Computed values

With HSE06 + transition-state theory with r2SCAN prefactors, we obtain for H at an interstitial site in amorphous In-Zn oxide (In:Zn = 1:2 at. ratio) (mean over samples) (remark: a learned potential made the glass; the activation energy is too high, to judge by measurements) an activation energy of the defect's diffusivity (charge +1, 100 to 400 °C) of 1.26 eV.
Calculations on the (20-25)[1-210] symmetric tilt grain boundary in hcp Os with r²SCAN (remark: not checked against measurements) yield a work of cleaving the perfect crystal on the boundary's planes of 7.85 J/m².
Calculations on the reaction triazole → C2H2N3* + H* (by N-H scission, opening one of the surface's Si-O bonds; triazole = 1,2,4-triazole) on amorphous SiO2 with 4.1 OH per nm² (1.45 nm² cell) with HSE06-D3(BJ)//r2SCAN+rVV10 (remark: r2SCAN+rVV10 missed its lab check on barriers; one patch of a glass that a learned potential made; the slab has a lower form) yield an activation barrier (from the adsorbed state) of 1.55 eV and a transition-state energy (relative to the separated reactants) of 0.32 eV.
With r2SCAN ΔSCF on r2SCAN+rVV10 geometries, we obtain for an F atom (bonded to S; F-S 1.67 Å; one of 2 alike) of intact adsorbed SF4 on clean (111) surface of iridium (coverage 0.98 per nm²) (remark: not checked against measurements; at best metastable, as a reacted form is lower) a core-level F 1s binding-energy shift (relative to F bonded to S in gaseous SF4, 1.66 Å from its heavy neighbour, after adding the adsorbate-free surface's work function) of -2.49 eV, an initial-state part of the F 1s shift (relative to F bonded to S in gaseous SF4, 1.66 Å from its heavy neighbour, after adding the adsorbate-free surface's work function) of 0.53 eV and a final-state (screening) part of the F 1s shift (relative to F bonded to S in gaseous SF4, 1.66 Å from its heavy neighbour, after adding the adsorbate-free surface's work function) of -3.02 eV.
Calculations on phosphorus at an interstitial site in 2H-AlN with DD-RSH-CAM (remark: a lower state may be missing; a charge may not be stable; the guest may have taken a host atom's site; this method missed its lab check) yield a transition level above valence band (-1/-3) of 6.37 eV and a transition level below conduction band (-1/-3) of 0.03 eV.
With ωB97X-D3(BJ), we obtain for the reactant complex of the gas-phase reaction MoH2Cp2 + Si(OSiH3)3 → MoHCp2 + SiH(OSiH3)3 (doublet; second reactant: a molecular model of an E′ centre, which is a threefold Si with an unpaired electron; surface modeled: silica) a Mo-H distance (bond that the reaction breaks) of 1.68 Å, a Mo-H Mayer bond order (bond that the reaction breaks) of 0.70, a Si-H distance (bond that the reaction forms) of 1.92 Å and a Si-H Mayer bond order (bond that the reaction forms) of 0.23.
Calculations on a near-interfacial H_i defect in the SiO2-on-4H-SiC(1-100) structure (1.8 Å into the amorphous SiO2 from interface 1, bonded to 1 O at charge +1, bonded to 1 O at charge -1) with HSE06 (remark: one site in one model; the H stays a proton, with its electrons on the stack's own atoms; this method missed its lab check) yield a transition level above valence band of 4H-SiC (+1/0) of 1.60 eV, a transition level below conduction band of 4H-SiC (+1/0) of 1.54 eV, a transition level above valence band of amorphous SiO2 (+1/0) of 3.79 eV, a transition level below conduction band of amorphous SiO2 (+1/0) of 3.68 eV, a transition level above valence band of 4H-SiC (0/-1) of 1.62 eV and a transition level below conduction band of 4H-SiC (0/-1) of 1.52 eV.
Calculations on the reaction P (adatom) + Si (top layer) → P (top layer) + Si (adatom) (an adatom's exchange into the top layer) on clean Si0.75Ge0.25(001)-(2×1) surface, pseudomorphically strained to Si (−1.0% strain) (2.36 nm² cell) with r2SCAN+rVV10 (remark: one random arrangement of the alloy) yield a zero-point correction to the activation barrier of -0.03 eV and a zero-point correction to the reaction energy of -0.01 eV.
With rev-vdW-DF2, we obtain for MoO(NH)Cl4* rearrangement to MoO(HCl)NCl3* over Mo/N-terminated β-Mo2N(001) (remark: the barrier may be too low, as DFT didn't follow the whole path) a N-H distance in the transition state (breaking bond) of 1.91 Å, a Cl-H distance in the transition state (forming bond) of 1.34 Å, a magnitude of the transition state's imaginary frequency (rigid slab) of 69 cm-1, a net Bader charge on the adsorbate in the transition state of -2.25 e and a zero-point correction to the forward barrier of -0.12 eV.
Calculations on electron-impact cracking of SnF(OH)2 gas to Sn(OH)2⁺ + F + 2e⁻ with CCSD(T)//ωB97X-D3(BJ) (remark: not checked against measurements) yield a thermochemical threshold energy at 0 K of 12.43 eV.
With ωB97M-V//ωB97X-D3(BJ), we obtain for the gas-phase ligand-exchange reaction Ir(CH2CHCH2)(CO)3 + Al(CH3)3 → Ir(CH3)(CO)3 + Al(CH2CHCH2)(CH3)2 a Eckart tunneling factor at the highest transition state (100 °C) of 1, a Eckart tunneling factor at the highest transition state (200 °C) of 1, a Eckart tunneling factor at the highest transition state (300 °C) of 1 and a Eckart tunneling factor at the highest transition state (400 °C) of 1.
Calculations on a full inhibitor layer of butyltrihydroxysilane (bound by Si(nBu)(OH)3 + OH* → SiC4H11O3* + H2O) on a-HfO2 with a surface OH coverage of 6.7 per nm² (1.19 nm² cell, 4.2 molecules per nm²) with r2SCAN+rVV10 (remark: one patch of a glass that a learned potential made; sensitive to the site; some protons have moved) yield a highest occupied level of the slab (relative to vacuum) of -6.14 eV and a lowest unoccupied level of the slab (relative to vacuum) of -1.73 eV.
Calculations on the isolated neutral H–Ta diatomic system (lowest electronic state found, relative to the separate atoms) with scalar-relativistic CCSD(T) (remark: not checked against measurements; lacks spin-orbit coupling, which matters here) yield an interaction energy (1 Å apart) of 8.070 eV, an interaction energy (1.1 Å apart) of 4.028 eV, an interaction energy (1.2 Å apart) of 1.403 eV, an interaction energy (1.3 Å apart) of -0.286 eV and an interaction energy (1.4 Å apart) of -1.358 eV.
Calculations on the gas-phase reaction ZnMe2(CO) → ZnMe2 + CO with PBE0-D3(BJ) (remark: not checked against measurements; a ligand is only loosely held) yield a bond dissociation enthalpy at 298 K of 3.5 kJ/mol and a reaction entropy at 298 K and 1 bar of 90 J/(mol K).
With PBEsol on r2SCAN+rVV10 geometries, we obtain for a vacancy of O at the 180° domain wall on (10-10) in wurtzite ZnO (the zigzag inversion boundary IDB*, charge +2, one defect per 101 Å² of wall, wall moving held flat) (remark: not checked against measurements) a barrier for the same area of wall without the defect of 1.460 eV.
With PBE0-D3(BJ) on r2SCAN+rVV10 geometries, we obtain for the reaction Si-N + CH3OH → Si-OCH3 + H-N of one molecule with one Si-N bond in Si36N22C28H54 model of a-SiCN:H at 39 at% H (at one 1.72 Å bond picked as typical, with the attacked Si bonded to 2 N and 2 C, and the leaving N to 3 Si at angles of 113° and 121° to the bond) (remark: the glass is a bond-switching model) a theoretical gap of the cell at Γ (before the molecule comes) of 5.49 eV and a theoretical gap of the cell at Γ (with the molecule beside it, before it reacts) of 5.57 eV.